Task: estimate the RPA@r²SCAN result for cubic CoTa7 [#229].
Answer: formation enthalpy 0.04 eV per atom

Task: estimate the r2SCAN result for rhombohedral Al2LuLaO6 [#155].
Answer: formation enthalpy -3.62 eV per atom

Task: estimate the revTPSS result for Li2HgSiS2Se2 [Fmm2].
Answer: formation enthalpy -0.82 eV per atom

Measurements on NbAl3 (I4/mmm) find a formation enthalpy of -28.4 kcal/mol (298 K).
Q: What does rSCAN give for NbAl3 [Pmm2] (remark: doubtful: it includes the strain energy of another functional's geometry)?
A: The formation enthalpy is -0.27 eV per atom.

Task: estimate the PET-OMat-S (machine-learned potential) result for Os4Rh5 [I4/mmm].
Answer: formation enthalpy 0.03 eV per atom

Q: What does MS0 give for monoclinic Hf2MgN [#12]?
A: The formation enthalpy is -0.87 eV per atom.

Task: estimate the LDA result for monoclinic PdGeS3 [#12] (remark: doubtful: it includes the strain energy of another functional's geometry).
Answer: formation enthalpy -0.45 eV per atom

Q: What does PBEsol give for trigonal Zn5CaSe2Te4 [#156]?
A: The formation enthalpy is -0.57 eV per atom.